First-principles data

With GLLB-SC, we obtain for galena (PbS) in Fm-3m (-0.5% biaxial strain in the (001) plane) a theoretical energy band gap of 1.20 eV. In the lab, unstrained PbS (Fm-3m) shows a band gap of 0.41 eV (bulk).

With LDA (VWN), we obtain for rock-salt TiN in Fm-3m (+3% shear, axes [001] and [110]) a theoretical energy band gap of 0.00 eV. In experiments on unstrained TiN (rock-salt (B1), Fm-3m), the band gap is 0 eV (a metal, no gap).

Calculations on NaSr2SiBr in P4mm (with the lattice vectors of NaSr2SiI) with WC yield a theoretical energy band gap of 0.00 eV.

Calculations on SnZrTi2O8 in Pmm2 with PBEsol yield a theoretical energy band gap of 2.34 eV.